Within MACE-MPA-0 (machine-learned potential), the (110) GaCo2Ir surface (F-43m) (t_film = 6.2 Å) is found to have a specific surface energy of 1.76 J/m^2.